Simulation summary

When Sc diffusion along the coincidence interface of Rh(111) with O-terminated α-quartz SiO2(0001) (matched at 13:4 surface cells, rotated by 13.9°, SiO2 strained by -1.5% and -1.5%) is calculated with DFT (r2SCAN) (remark: this method missed its lab check; an idealized interface; metastable, as the host can rebuild around the defect), the diffusion barrier of the Sc_RhV_Rh pair along [-101] is 2.16 eV, the diffusion barrier of the Sc_RhV_Rh pair along [1-21] is 2.16 eV, the E_m(Sc_i) along [-101], interstitial or interstitialcy is 1.72 eV and the E_m(Sc_i) along [1-21], interstitial or interstitialcy is 1.72 eV.